Simulation summary

Compound	Symmetry	Case	Theory	Valence band maximum below the vacuum level [eV]
(1 0 0) orthorhombic I surface	-	-	r2SCAN+rVV10	6.23
geikielite (MgTiO3)	R-3	(10-14) surface	DFT-r2SCAN	7.20
MnF2	Pbcn	(111) surface	r2SCAN+U	6.31
(011̄8) CaBaNI surface	R3̄m, No. 166	-	r2SCAN+rVV10	3.56